crystal; case; method; remark; (+1/0) defect level above EV of β-Ga2O3 [eV]
V_O near the a-Al2O3/β-Ga2O3(-201) interface; a-Al2O3 side, 1.4 Å from interface 1, site with 3 Al nearest neighbors; HISS; "one site in one model; a metastable level in HSE06; the same calculation in HSE06 missed its lab check"; 4.34
V_O near the a-SiO2/β-Ga2O3(-201) interface; a-SiO2 side, 5.7 Å from interface 1, site with 2 Si nearest neighbors; TASK; "one site in one model; a metastable level in HSE06; the same calculation in HSE06 missed its lab check"; 0.27